{"compound": "ordered Hf0.25Zr0.75O2", "space_group": "No. 1", "system": "-3% biaxial strain in the (001) plane", "method": "PBE", "lattice constant a [Å]": 5.024, "lattice constant b [Å]": 5.074, "lattice constant c [Å]": 5.503, "density [g/cm³]": 6.942, "mean distance to the nearest neighbour [Å]": 2.048, "shortest distance from Zr to its first shell of neighbours [Å]": 2.011}